First-principles data

TaW2(001) surface (#12), 18.2 Å thin film by N12 (remark: doubtful: it includes the strain energy of another functional's geometry) -> surface energy γ 3.75 J/m²
LiSrP (P4/nmm), Te substituting for P, 1 in 16 by DFT-r2SCAN -> lattice parameter a 4.393 Å, lattice parameter c 6.846 Å, average nearest-neighbor distance at the 4-coordinate dopant site 2.834 Å, ΔV_atom/V_atom 1.210 %
MnNi4Si4Ge2 (#5) by DFT-r2SCAN -> mean bond length at the Ge site for 4-fold coordination 2.412 Å, mean bond length at the Si site for 4-fold coordination 2.295 Å
ScTi3As2 (#107) by PET-OMAD-S (machine-learned potential) -> V/N 16.4 Å³ per atom
KP (P212121) by DFT-PBEsol -> heat of formation -0.44 eV per atom
RuRh2Co (P4/mmm), (110) surface, 7.5 Å film by PBEsol+DMFT -> max. long-lived d moment (PM state) 1.384 Bohr magnetons, maximum equal-time d-shell moment 1.829 Bohr magnetons, quasiparticle mass enhancement 2.461
WPt3(100) surface (#59), 9.1 Å thin film by r²SCAN+SOC -> surface energy γ 2.05 J/m²
NiSi2 (Fm-3m), Pb substituting for Ni, 1 in 16 by DFT-HSE06 -> ΔE_sub 6.70 eV
Ba8Sb3AsH4 (#107) by mBJ -> effective mass of electrons 0.32 mₑ
orthorhombic perovskite potassium niobate, Se substitutional on Nb, 1 of 6 replaced by DFT (LDA) (remark: doubtful) -> net spin magnetic moment per cell 0.168 Bohr magnetons, maximum spin magnetic moment on a single atom 0.036 Bohr magnetons
HfZr2W3N6 (#143) by BEEF-vdW -> V/N 11.8 Å³ per atom
In5AlPSb5 (#1), neutral Sb vacancy defect (site 2 of 5), 36-atom supercell, referenced to the pure elements by DFT-PBEsol (remark: doubtful) -> formation energy 2.48 eV
KNaTiF6 (#149), neutral F vacancy defect, 27-atom simulation cell by DFT-HSE06 -> computed max. energy gap near EF 5.360 eV, computed highest occupied to lowest unoccupied eigenvalue gap 0.854 eV, net spin magnetic moment per cell 1 Bohr magnetons, maximum spin magnetic moment on a single atom 0.745 Bohr magnetons
Sc4AgCu (#123) by DFT-PBEsol -> transverse elastic wave velocity in the polycrystal 2.580 km/s, Debye temperature ΘD from the average sound velocity 316.1 K
Pb7HgTe8 (Pmmm), neutral Pb vacancy (site 2 of 4), 32-atom cell, from the pure elements by DFT-PBEsol -> formation energy 1.88 eV
Ti2NbC2N(110) surface (#107), 13.0 Å thin film by DFT-r2SCAN -> E_vac − EF 3.54 eV